Calculated properties

- Al7 Ni1 Ti4 in Immm: DFT-PBEsol elastic Debye temperature θD 603.8 K
- Cs2SrSn2S4 in C2/m: PET-OMat-S (machine-learned potential) (remark: without LO-TO splitting) highest-frequency Γ mode without LO–TO splitting 281 cm-1
- KBaSb in P63/mmc, (11-20) surface, 11.9 Å film: WC (remark: doubtful: it includes the strain energy of another functional's geometry) specific surface energy 0.43 J m-2
- In1 Y2 Zn1 in Fm-3m, (110) slab, 7.7 Å film: MACE-MPA-0 (machine-learned potential) specific surface energy 0.93 J m-2
- B6 Ta1 W2 in R-3m: MS-PBEl DOS within ~0.4 eV of EF 0.324 states/eV per atom, formation energy referenced to the P6/mmm phases of TaB2 and WB2 -13.23 meV atom⁻¹
- Au4 S3 Tl2 in Pmmn, neutral hydrogen interstitial defect (H_{i}), 36-atom cell: DFT-PBEsol calculated largest spacing between adjacent energy levels near the Fermi level 0.936 eV, calculated energy separation between the highest filled and lowest empty states 0.000 eV; vs lab value: undoped Au4 S3 Tl2 (phase not stated): band gap 1.63 eV (direct)
- Ag2 Cd1 Ge1 S4 in Pmn2_1, vanadium substituting for silver, 1 in 8: MACE-MPA-0 (machine-learned potential) substitution energy 0.01 eV
- Hf4 Ni1 Sn1 in P4/mcc, bismuth substituting for tin (Bi_{Sn}), 1 in 4: DFT-PBEsol substitution energy 0.73 eV